DFT results

formula & space group & case & method & remark & result \\
\hline
a-InGaZnO4 cooled at a rate of 270 × 10¹² K/s & - & O atom (bonded to 2 In, 1 Ga and 1 Zn; 3.43 Å from the defect) at an O vacancy (charge +2; the missing O was bonded to 3 In and 1 Ga; nearest metals In at 2.0 Å, In at 2.2 Å, Ga at 2.8 Å, In at 2.8 Å and In at 3.5 Å) & r²SCAN & not checked against measurements; a learned potential made the glass; the structure isn't a minimum in HSE06; includes a lasting rearrangement of the glass; without the cell's charged background, about 0.2 eV higher per unit of positive charge; with the core hole its sign may differ & initial-state O 1s binding-energy shift (relative to its element's mean in the defect-free film) 0.72 eV; initial-state O 1s binding-energy shift (relative to the same atom without the defect) -0.20 eV \\
Si & Fd-3m & ordered alloy with In on 1 of 16 Si sites, neutral Si15In cell of symmetry F-43m, in tension along [111], other stresses relaxed & r²SCAN & - & strain energy (at 15% tensile strain) 184.1 meV/atom; strain energy (at 17.5% tensile strain) 239.5 meV/atom; strain energy (at 18.8% tensile strain) 267.4 meV/atom; strain energy (at 20% tensile strain) 294.1 meV/atom \\
first transition state encountered when HF and H3O⁺ jointly cleave the Mo-O bond of MoO2(OH)-OMoO2OH (a cluster representing MoO3) in aqueous solution & - & 3 further explicit waters, etchant at 1 mol/L, its parts already together, a path on which the metal first binds the new group; at this point: Mo-F forms and H transfer & ωB97M-V/SMD//B3LYP-D4 & - & Mo-O Wiberg bond order (bond to the leaving group) 0.77; intrinsic atomic orbital charge on the central Mo 1.96 e; intrinsic atomic orbital charge on the leaving O -0.79 e \\
In-Ga-Zn oxide (amorphous, 1:4:1 metal atomic ratio) & - & Ga atom (neighbours O at 1.87, 1.88, 2.03 and 2.08 Å; H at 1.56 Å; nearest metal Ga at 2.90 Å; 1.56 Å from the defect) at an O vacancy holding one H (charge -1; as H on metal; the missing O was bonded to 3 Ga; nearest metals Ga at 1.5 Å, Ga at 1.6 Å, Ga at 2.1 Å, Ga at 2.7 Å and Ga at 3.4 Å) & LAK on r2SCAN geometries & such values missed their lab check; a learned potential made the glass; metals trap two of the electrons, and in HSE06 such forms are almost never as stable as charge +1 & quadrupole coupling C_Q of ⁷¹Ga 36.7 MHz; field-gradient asymmetry η 0.66 \\